Computed values

We ran r²SCAN with HSE06 band edges on MgCu2 on AlGaN2(10-10) (remark: this method failed its lab check) and found that its Ec − EF at the interface is 2.55 eV and its EF − Ev at the interface is 1.63 eV.

We ran r²SCAN+rVV10 on a tungsten carbide (11-20) [P-6m2]/Hf3Al3C5(0001) [P6_3/mmc] junction and found that its separation work is 3.77 J/m^2, its shortest distance across the interface is 2.06 Å and its interfacial contact potential is 1.47 eV.

When the junction between In0.8125Al0.1875As0.625Sb0.375 and Ga0.8125Al0.1875Sb on InAs(001) is calculated with HSE06 with spin–orbit coupling, the CBM of the second layer relative to the first layer is 0.641 eV, the VBM of the first layer relative to the second layer is -0.232 eV, the calculated band gap of the first layer is 0.401 eV and the calculated band gap of the second layer is 0.810 eV.

We ran r²SCAN+rVV10 on I41/amd HfSiO4(101) on Cmcm YBO3(100) and found that its separation work is 2.39 J/m^2, its shortest distance across the interface is 2.12 Å and its interface dipole is -0.01 eV.